First-principles data

When Ge substituting for Si (next to 2 Ag and 1 Si) in Y3Ag2Si4 [C2/m] (1 in 12) is calculated with optPBE-vdW, the density of states within about 0.4 eV of the Fermi level is 0.378 states/eV per atom.
When a neutral tin vacancy (V_Sn) in Ag2CoSn3Se8 [R-3m] (simulation box of 28 atoms) is calculated with DFT-LDA, the density of states within about 0.4 eV of the Fermi level is 0.485 states/eV per atom, the net spin moment of the cell is 0.000 μB and the largest spin moment on one atom is 0.000 μB.
We ran mBEEF on Y5SnS4 [I4/m] and found that its density of states within about 0.4 eV of the Fermi level is 0.387 states/eV per atom.
When a neutral phosphorus-on-gold antisite (P_Au) in La2Pd3AuP4 [P-4m2] (simulation box of 40 atoms) is calculated with vdW-DF3-opt2, the density of states within about 0.4 eV of the Fermi level is 0.354 states/eV per atom.